Computed values

When the (0001) surface of lithium hexafluorobismuthate (LiBiF6) (R-3) is calculated with HSE06, as a correction to r2SCAN+rVV10, the ionization potential from the HSE06 hybrid functional is 12.23 eV and the electron affinity χ of the lowest-energy surface calculated with HSE06 is 7.36 eV.